Simulation summary

Crystal & Space group & System & Functional & Result \\
\hline
zinc blende BiGa & #216 & -0.5% uniaxial strain along [110] & PW91 & DOS within ~0.2 eV of E_F 0.092 states/eV per atom \\
Al₄CuRu & #65 & -1% biaxial strain in the (100) plane & optB88-vdW & DOS within ~0.2 eV of E_F 0.371 states/eV per atom; strain energy E_s 2.021 meV/atom; average in-plane stress (tensile positive) -2.271 GPa \\
Mo₃Pd₂RuSi₃ & #156 & - & WC & DOS within ~0.2 eV of E_F 0.535 states/eV per atom \\
MnCoNi2 & Pmmm & - & DFT (PBE) & DOS within ~0.2 eV of E_F 0.918 states/eV per atom; average band velocity magnitude at E_F 2.674 10⁵ m/s; DOS spin polarization near E_F -24.52 %; largest on-site spin moment 3.190 μ_B \\
Ni₃PtSi₄ & #146 & at 12 GPa & DFT (PBEsol) & DOS within ~0.2 eV of E_F 0.342 states/eV per atom \\
GeSn & #156 & -3.6% uniaxial strain along [0001], other dimensions held & PBE+rVV10L & DOS within ~0.2 eV of E_F 0.114 states/eV per atom \\
NiPt₃Si₄ & #6 & - & RPBE & DOS within ~0.2 eV of E_F 0.279 states/eV per atom \\
HgNa₂ & #140 & - & DFT (PBE) & DOS within ~0.2 eV of E_F 0.441 states/eV per atom \\
Ge₃Sn & #160 & -1.5% uniaxial strain along [11-20], other dimensions held & PBE+D3 & DOS within ~0.2 eV of E_F 0.057 states/eV per atom \\
Li2IrOsO6 & R-3 & -3% biaxial strain in the (0001) plane & SCAN & DOS within ~0.2 eV of E_F 0.430 states/eV per atom \\
CsCl-type AlNi & - & on the lattice of RuAl & DFT (PBEsol) & DOS within ~0.2 eV of E_F 0.463 states/eV per atom; average band velocity magnitude at E_F 6.909 10⁵ m/s; largest on-site spin moment 0.000 μ_B \\
Cu2TlTe2 & I4/mmm & at 2 GPa & DFT (PBE) & DOS within ~0.2 eV of E_F 0.345 states/eV per atom \\